When an interstitial Re atom (Re_i) in diamond cubic Si (charge 0, spin 1/2, about D2 symmetry, nucleus: Si with 4 Si at 2.35 to 2.36 Å, 5.95 Å from the atom with the most spin, mean of 4 alike) is calculated with hybrid DFT (HSE06) (remark: sensitive to the k-mesh; the isotropic part lacks core polarization), the ²⁹Si isotropic hyperfine coupling constant is -14.3 MHz and the axial component b of the ²⁹Si hyperfine tensor (A∥ = a + 2b) is -0.79 MHz.

We ran PBEsol on HSE06 geometries on B on Si's site next to a vacancy of C in 4H-SiC (space group P63mc) (4H polytype, charge 0, spin 1/2, on the hexagonal site of C and the quasi-cubic site of Si, about Cs symmetry, nucleus: Si with 4 C at 1.88 Å, 3.04 Å from the atom with the most spin, mean of 2 alike) (remark: the isotropic part lacks core polarization) and found that its ²⁹Si isotropic hyperfine coupling constant is -25.2 MHz and its axial component b of the ²⁹Si hyperfine tensor (A∥ = a + 2b) is -1.97 MHz.

When a vacancy of Si in β-Si3N4 (space group P63/m) (charge -1, spin 1/2, about C1 symmetry, nucleus: Si with 4 N at 1.69 to 1.75 Å, 1.69 Å from the atom with the most spin) is calculated with r2SCAN on HSE06 geometries (remark: the isotropic part lacks core polarization), the ²⁹Si isotropic hyperfine coupling constant is 28.2 MHz and the axial component b of the ²⁹Si hyperfine tensor (A∥ = a + 2b) is -1.20 MHz.